{"formula": "MgBePb2As4", "sg": "I-4", "xc": "DFT (r2SCAN)", "V/N [Å³/atom]": 26.1}